Calculated properties

individual Co ad-atom on Co(0001) whose topmost layer has one in four atoms replaced by Cu; RPBE (remark: the added element's arrangement is assumed); distance to the nearest Co atom (at its lowest site) 2.28 Å; height above the clean surface's outermost atom (at its lowest site) 1.52 Å; Bader charge (at its lowest site) 0.06 e; magnitude of its Hirshfeld spin moment (at its lowest site) 2.16 μB